Computed values

At the r2SCAN level, GdPt2Ge2 (space group P4/nmm) shows a plasma energy of 3.95 eV, a Fermi-surface rms average of vF of 4.69 ×10⁵ m/s, a bulk resistivity × electron mean free path of 16.0 ×10⁻¹⁶ Ω m², a ħω_p,min of 2.78 eV, a plasma frequency along the direction where it is highest of 4.42 eV and a resistivity–mean free path product along the best axis of 13.1 ×10⁻¹⁶ Ω m².

At the r²SCAN+U level, triclinic V2O3F3 (space group P1) shows an energy offset ΔE to the next same-spin valence band of 0.03 eV.

According to r²SCAN+rVV10, monoclinic C8H20AuClN4O2 (space group C2/c) has an E above hull of 162 meV atom⁻¹, a crystal binding energy relative to isolated atoms of 4.13 eV per atom, a crystal density of 2.29 g/cm3 and a formation energy E_f calculated with spin–orbit coupling (SOC) of -0.285 eV per atom.

According to r²SCAN+rVV10, triclinic C12H9Cl2N3O4 (space group P-1) has a carbon 2p occupation number per atom of 2.5, a normalized first moment of the occupied C 2p projected density of states about the VBM of -5.25 eV, a hydrogen 1s occupation number per atom of 0.6, a normalized first moment of the occupied H 1s projected density of states about the VBM of -6.66 eV, an oxygen 2p occupation number per atom of 4.7 and a normalized first moment of the occupied O 2p projected density of states about the VBM of -3.19 eV.